Computed values

Within vdW-DF-C09, YGaN2 (space group I-42d, no. 122) is found to have a hole effective mass (harmonic mean over directions) of 1.020 m0. AlN (aluminum nitride) was studied in LDA, where its hole effective mass (harmonic mean over directions) equals 0.682 m0, its GH equals 123.8 GPa, its polycrystalline Young's modulus (Hill) equals 310.7 GPa, its elastic constant C11 equals 396.2 GPa, its elastic constant C12 equals 144.5 GPa and its elastic constant C13 equals 112.8 GPa. Experimentally, it has a shear modulus of 126 GPa (ceramic, hot-pressed), a Young's modulus of 310 GPa (ceramic, 99.8% pure), a C11 of 390 GPa (wurtzite), a C12 of 149 GPa (wurtzite, 298 K) and a C13 of 100 GPa (wurtzite, 300 K). Within PBEsol+U, ordered Mg0.5Zn0.5Se (space group R-3m, no. 166) (+3.38% shear strain between [11-20] and [0001]) (remark: doubtful) is found to have a hole effective mass (harmonic mean over directions) of 0.512 m0. InAl3P2As2 (space group P-4m2, no. 115) was studied in PBEsol, where its hole effective mass (harmonic mean over directions) equals 0.250 m0. NaCl-type calcium selenide (at 4 GPa) was studied in MS2, where its hole effective mass (harmonic mean over directions) equals 0.420 m0. Within WC, 3C-silicon carbide (space group F-43m, no. 216) (+1% uniaxial strain along [110]) is found to have a hole effective mass (harmonic mean over directions) of 0.493 m0. Measurements on unstrained SiC (3C, F-43m) find a hole mass of 0.45 m_e. AlAs (aluminum arsenide) (-0.8% biaxial strain in the (110) plane) was studied in PBE+D4, where its hole effective mass (harmonic mean over directions) equals 0.245 m0, its strain energy Es equals 1.416 meV atom⁻¹ and its mean in-plane stress (negative in compression) equals -1.223 GPa. Within r2SCAN, ordered Ga0.5Sc0.5N (space group R3m, no. 160) is found to have a hole effective mass (harmonic mean over directions) of 0.824 m0. BAsO4 (space group I-4) (on the lattice of BPO4) was studied in PBEsol (remark: doubtful), where its hole effective mass (harmonic mean over directions) equals 2.281 m0. Within PBEsol, vacancy-ordered double perovskite rubidium hexachlorozirconate (remark: doubtful) is found to have a hole effective mass (harmonic mean over directions) of 1.564 m0. BAs (space group P-6m2) was studied in rev-vdW-DF2 (remark: doubtful), where its hole effective mass (harmonic mean over directions) equals 0.289 m0. NaCl-type barium sulphide was studied in optB88-vdW, where its hole effective mass (harmonic mean over directions) equals 0.577 m0.